Simulation summary

Formula & Symmetry & Case & Method & Calculated gap between filled and empty levels [eV] \\
\hline
PdSiS$_{3}$ & C2/m & Fe$_{Pd}$ center, 1-in-6 replacement & DFT (LDA) & 0.000 \\